An In atom (bonded to 5 O and 1 H; to 5 O without the defect; 1.95 Å from the defect) at an O vacancy holding two H (charge +2; as one H on metal and a hydroxyl; the missing O was bonded to 1 In, 2 Ga and 1 Zn; nearest metals Zn at 1.8 Å, In at 2.0 Å, Ga at 2.4 Å, Ga at 2.8 Å and Ga at 3.2 Å) in amorphous mixed oxide of indium, gallium and zinc in the atomic proportions 1:2:1 was studied in r2SCAN (remark: such values missed their lab check, which had only other elements; a learned potential made the glass; includes a lasting rearrangement of the glass; the sign means little, as η is near 1), where its indium-115 quadrupolar coupling C_Q equals 103 MHz and its η_Q equals 0.93.

Within optB88-vdW//r²SCAN+rVV10, the reaction N-H* + Mo(NtBu)2(NMe2)2 → N-Mo(NtBu)2(NMe2)* + HNMe2 (Mo(NtBu)2(NMe2)2 = bis(tert-butylimido)bis(dimethylamido)molybdenum) on a-Si3N4 surface bearing 4.3 NH2 groups and 4.3 NH groups per nm² (A = 2.33 nm² per cell) (remark: not checked against measurements; its edge-sharing tetrahedra may be unusually reactive; one patch of a glass that a learned potential made; the gaseous product is hardly bound there; the slab has a lower form) is found to have a reaction energy from the separated reactants to the adsorbed products of -0.88 eV.

Within ωB97M-V//ωB97X-D3(BJ), the gas-phase dissociation GaBr3(py)⁻ → GaBr2(py)⁻ (as loosely held pieces) + Br (py: pyridine) (remark: not checked against measurements) is found to have a ΔE_diss(0 K) of 2.61 eV.

Within r2SCAN, the vacancy–hafnium complex (V_Zn–Hf_In) in InGaZnO4 (P2/m, #10) (ordered cation arrangement, most stable geometry at each charge q) (remark: not checked against measurements) is found to have a minimum principal component of the elastic dipole tensor, charge state -1, Fermi level at the valence band maximum (positive for expansion) of -7.4 eV, an intermediate principal value of the elastic dipole tensor (positive = expansive) for charge state -1, Fermi level at the VBM of -1.9 eV and a largest principal value of the elastic dipole tensor in charge state -1 with the Fermi level at the VBM (positive for lattice expansion) of 0.9 eV.

One CO2 molecule in porous OSG low-k dielectric (SiCOH) with Si:CH3 = 3:2 (represented by Si27C18O45H54) was studied in transition-state theory on rev-vdW-DF2 on r²SCAN+rVV10 geometries (remark: not checked against measurements; the glass is a bond-switching model; uncertain by an order of magnitude or more; a real film may be far more permeable; in some cells the gas only turns or shifts at the saddle, or the top is approximate, as no saddle converged, or a lower path may be missing, or one of the path's saddles is unconfirmed, so the barrier may be too low), where its log10 permeability in mol/(m s Pa) at 200 °C (dilute-gas limit, median of 5 cells) equals -12.2 and its log10 permeability in mol/(m s Pa) at 400 °C (dilute-gas limit, median of 5 cells) equals -12.6.

Within HSE06, a V_O + NH complex near the a-HfO2/a-InGaZn4O7 interface (z = 0.2 Å into amorphous HfO2, with z = 0 at interface 1) (remark: one site in one model; not checked against measurements) is found to have an E_bind (>0 = bound) relative to free NH•, charge 0 before and after of 6.25 eV.

Within PW6B95-D3(BJ)//ωB97X-D3(BJ), the pre-reaction complex for the gas-phase abstraction reaction RuCl2(CO)3 + SiH3 → RuCl(CO)3 + SiH3Cl (doublet spin state) (remark: not checked against measurements) is found to have a relative enthalpy ΔH at 298 K (isolated reactants taken as zero) of -109.7 kJ mol⁻¹.

Within r²SCAN+rVV10, the reaction Al-O-H* + HfCl4 → Al-O-HfCl3* + HCl (next cycle's ligand exchange; following O-H* + AlMe3 → O-AlMe2* + CH4 and then O-AlMe2* + H2O → O-AlMe(OH)* + CH4 and then O-AlMe(OH)* + H2O → O-Al(OH)2* + CH4; the grafted Al is bonded to one O and one OH of the surface) on α-cristobalite SiO2(101) surface with a single-silanol density of 4.9 nm⁻² (A = 1.63 nm² per surface cell) is found to have a net Bader charge of the reacting O atom at the saddle point of -1.47 e, a net Bader charge of the reacting H atom at the saddle point of 0.36 e, a net Bader charge of the reacting Hf atom at the saddle point of 2.55 e and a net Bader charge of the reacting Cl atom at the saddle point of -0.34 e.

An O atom (bonded to 2 In and 1 Zn; to 2 In, 1 Ga and 1 Zn without the defect; 3.82 Å from the defect) at interstitial H (charge +1; as a hydroxyl; nearest metals In at 2.5 Å, Ga at 2.7 Å, In at 2.7 Å, In at 2.8 Å and In at 3.1 Å) in amorphous mixed oxide of indium, gallium and zinc in the atomic proportions 2:1:1 was studied in HSE06 on r²SCAN geometries (remark: such values missed their lab check; a learned potential made the glass), where its ¹⁷O NMR quadrupolar coupling parameter C_Q equals 4.83 MHz.

Within RPBE//rev-vdW-DF2, SiH2OC(CH3)(CHC(CH3)(O))* → SiHOC(CH3)(CHC(CH3)(O))* + H* on Rh(211) is found to have an activation energy from the adsorbed reactant of 0.01 eV.

A free-standing 2.28 nm thick (001) film of TaP (I4_1md, #109) (16-atomic-layer slab, asymmetrically terminated, topmost layer Ta, 300 K, J ∥ lower-σ in-plane <100> axis) was studied in PBEsol on rescaled r²SCAN geometries (remark: not checked against measurements; functionals differ widely on its moments), where its ballistic conductance per unit width equals 8.82 G₀/nm, its area-normalized ballistic conductance equals 0.302 ×10¹⁵ S/m², its ratio of ballistic conductance per cross-sectional area to that of the bulk equals 5.92 and its relative conductivity σ/σ_bulk (constant-τ approximation, same τ for both) equals 3.94.

Within PBEsol, Ga/Nb co-substituted Pca2₁ HfO2 (Ga on 12.5% of cation sites, Nb on 12.5% of cation sites) (σ = 0, Hf24Ga4Nb4O64 SQS (one configuration), homogeneous P reversal through Pbcm, O anions traversing the metal planes) (remark: not checked against measurements) is found to have a polarization reversal barrier of 140.1 meV per formula unit, an energy of the polarization-reversed state with respect to the starting state, for a fixed dopant arrangement of 3.9 meV per formula unit and a spontaneous polarization P_s (half the switched charge along c) of 78.3 μC cm⁻².

one Bi atom on free-standing monolayer 1H-MoS2 with O in place of both S atoms of one column (where it lands, in a periodic sheet of 81 atoms) was studied in r²SCAN+rVV10, where its E_HOMO vs. vacuum level on the side with the atom equals -5.16 eV and its E_LUMO − E_vac (atom side) equals -4.42 eV.

Within HSE06-D3(BJ)//r²SCAN+rVV10, the reaction Ga (adatom) + Sb (top layer) → Ga (top layer) + Sb (adatom) (incorporation of an adatom) on clean Si(001)-2×1, with its top layer of Sb (in-plane supercell area of 2.36 nm²) (remark: its k-points omit Γ, so the gap may be too wide) is found to have a theoretical gap of the thin slab with its surface states (with Ga as an adatom) of 0.88 eV, a highest occupied level of the slab (with Ga as an adatom, relative to vacuum) of -4.92 eV, a lowest unoccupied level of the slab (with Ga as an adatom, relative to vacuum) of -4.04 eV, a theoretical gap of the thin slab with its surface states (with Ga in the top layer, and the Sb atom that it displaced as an adatom nearby) of 1.36 eV, a highest occupied level of the slab (with Ga in the top layer, and the Sb atom that it displaced as an adatom nearby, relative to vacuum) of -5.55 eV and a lowest unoccupied level of the slab (with Ga in the top layer, and the Sb atom that it displaced as an adatom nearby, relative to vacuum) of -4.19 eV.

the aqueous conversion of [WO3F(OH)]²⁻ (distorted trigonal bipyramidal, singlet) to [WO2F(OH)3]²⁻ (octahedral, singlet) (reaction balanced with liquid water) was studied in LC-ωPBE-D3(BJ)/SMD//B3LYP-D4 with no outer waters (remark: not checked against measurements), where its standard Gibbs free energy change at 25 °C equals 15.3 kJ mol⁻¹.

the gas-phase ion-pair formation e⁻ + AlH(OSiMe3) → Al(OSiMe3)⁺ + H⁻ + e⁻ was studied in ωB97M-V//ωB97X-D3(BJ) (remark: not checked against measurements), where its thermochemical threshold at 0 K equals 9.16 eV.

Within HSE06-D3//r²SCAN+rVV10, aniline adsorbed on bare anatase TiO2(101) (undissociated, 0.86 molecules/nm²) is found to have an adsorption energy (negative if bound) of -1.58 eV.

a rearranged form of hydroxylated hexagonal La2O3(0001), with OH, after adsorbing 5.0 HF per nm² (1.20 nm² cell) was studied in r²SCAN+rVV10 (remark: a rebuilt layer, which a real surface needn't reach; from a provisional projection), where its average ICOHP(F–La) (added F bound to 3 La, one or more of which sit over 0.6 Å above it) equals -2.27 eV and its bond order (ICOBI) averaged over the bonds from added F to its La neighbours (3 bonded, one or more over 0.6 Å higher than the F) equals 0.25.

The reaction O-[C5H15N2Si]* + MoO2Cl2 → O-MoOCl2(O[C5H15N2Si])* at a full inhibitor layer of tris(dimethylamino)(methyl)silane (bound by SiMe(NMe2)3 + H* → SiC5H15N2* + C2H7N; 1.8 per nm²) on a-Al2O3 with a surface OH coverage of 7.2 per nm² (A = 1.11 nm² per cell) was studied in r²SCAN+rVV10 (remark: one patch of a glass that a learned potential made; other bonds change too; the slab has a lower form), where its net Bader charge of the reacting Si atom at the TS equals 3.14 e and its net Bader charge of the reacting Mo atom at the TS equals 2.54 e.

Within RPBE, Sn-substituted Cu(100) with 25% Sn in the first atomic layer (remark: the added element's arrangement is assumed) is found to have a work function Φ of 4.3 eV.

the elementary step Al(CH3CH(CH2)CH3)3Cl* + RhCl2* → Al(CH3CH(CH2)CH3)2Cl* + Rh(CH3CH(CH2)CH3)Cl2* on the mixed Al/Rh termination of RhAl(110) was studied in RPBE//rev-vdW-DF2 (remark: this method puts whole depositions too far uphill; an adsorbate has partly split), where its energy of reaction with all species adsorbed separately equals -0.60 eV.

A Ga atom (neighbours O at 1.85, 1.87, 1.89, 2.00 and 2.17 Å; nearest metal Ga at 2.92 Å; 4.64 Å from the defect) at an O vacancy (charge +1; the missing O was bonded to 1 In, 2 Ga and 1 Zn; nearest metals Ga at 1.8 Å, In at 2.3 Å, Zn at 2.7 Å, Ga at 2.8 Å and Zn at 3.2 Å) in amorphous mixed oxide of indium, gallium and zinc in the atomic proportions 1:4:1 was studied in HSE06 on r²SCAN geometries (remark: a learned potential made the glass; this form is never the stable one in HSE06), where its local s spin magnetization inside the PAW sphere equals 0.007 electrons, its p-orbital spin population in the atom's PAW sphere equals 0.005 electrons and its d spin density integrated over the atom's PAW sphere equals 0.001 electrons.

carbon interstitial in the subsurface region of Ir(111) (C areal density 1.7 nm⁻², energetically preferred site between 2.15 and 4.3 Å deep) was studied in RPBE on rescaled rev-vdW-DF2 geometries (remark: the same calculation in rev-vdW-DF2 missed its lab check on pure metals), where its C incorporation energy referenced to gaseous CH4 minus 2 H2 (negative means exothermic) equals 3.78 eV and its energy with respect to surface-adsorbed C equals 2.04 eV.

Within B3LYP-D4/C-PCM with no outer waters, aqueous [Zn(C2H8N2)2(H2O)2]²⁺ (octahedral, singlet, ligand bound by 4 amine N; ligand, in any protonation state: ethylenediamine) is found to have a shortest bond length from Zn to the ligand's amine N of 2.137 Å, a longest bond length from Zn to the ligand's amine N of 2.166 Å, a shortest Zn–O_w bond distance of 2.286 angstrom and a greatest zinc–oxygen bond length to an aqua ligand of 2.291 angstrom.